compound & space group & system & functional & remark & result \\
\hline
Ni₇Pt₃ & Pmm2 & point defect Cuᵢ & r2SCAN meta-GGA & with one Ni atom pushed out of its site & ΔV_rel(Cu_i) 18.9 Å3 \\
SrLaNi₈B₂ & P6/mmm & point defect Cuᵢ & r2SCAN meta-GGA & - & ΔV_rel(Cu_i) 17.0 Å3; Δμ_tot of the cell upon incorporation of a single Cu atom 0.00 μ_B \\